## [SiF3(OH)(H2O)] (solvent: water), TBP geometry, singlet
B3LYP-D4/C-PCM with no outer waters results
shortest bonded Si–F distance: 1.609 Å
longest bonded Si–F distance: 1.635 Å
Si–O(hydroxide) bond distance: 1.624 Å
bond length R(Si–OH₂): 2.078 Å

## SiF3(OH)3²⁻ (aq), six-coordinate octahedral, total spin 0
B3LYP-D4/C-PCM with no outer waters results
shortest bonded Si–F distance: 1.741 Å
longest bonded Si–F distance: 1.762 Å
length of the shortest Si–OH bond: 1.767 Å
maximum Si–OH bond distance: 1.782 Å